Computed values

Compound, Case, Method, Remark, Excess stress per face along the cell's 6.81 Å edge (positive if tensile) [N/m], Excess stress per face perpendicular to the cell's 6.81 Å edge (positive if tensile) [N/m], Magnitude of the shear excess stress per face along the cell's 6.81 Å edge [N/m]
freestanding polar orthorhombic (Pmn2_1) HfO2 (011) slab with 5 cation layers, "(hkl) referred to 3.4 × 5.1 × 3.8 Å, 1 HF adsorbed on either face per 43 Å² cell, faces denoted by the polarization sense as cut", r²SCAN+rVV10, "not checked against measurements; the film left that phase as it relaxed, and what it became depends on the search", 4.35, -1.72, 1.77